{"formula": "C4H12BKO12Sr", "sg": "P1", "xc": "r2SCAN+rVV10 shifted to the HSE06 gap", "refractive index at long wavelengths": 1.56, "electronic permittivity": 2.44, "refractive index at 589 nm": 1.58, "birefringence at long wavelengths": 0.089, "birefringence at 589 nm": 0.094, "Abbe number": 70}